Calculations on trigonal K8Sb2Se [P3m1] with r²SCAN yield a magnetic moment per atom of 0.00 μ_B/atom. Calculations on the (100) facet of orthorhombic V12FeGe3 [Pmmm] with r²SCAN yield a surface energy σ of 2.35 J m-2.